DFT results

When C substituting for N in orthorhombic AuLi7N2 in Cmmm, No. 65 (1 in 12) is calculated with r2SCAN, the lattice parameter along the a axis is 6.408 Å, the b is 10.44 Å, the c lattice constant is 3.856 Å, the avg. dopant–NN distance (7 neighbors) is 2.096 Å and the atomic volume change ΔΩ/Ω0 is 1.222 %.

When tetragonal CrTiV2 in P4/mmm, No. 123 is calculated with r2SCAN, the lattice parameter along the a axis is 2.943 Å, the c lattice constant is 6.310 Å, the density ρ is 6.129 g/cm3, the avg. NN distance rNN is 2.557 Å and the closest atom–atom distance is 2.498 Å.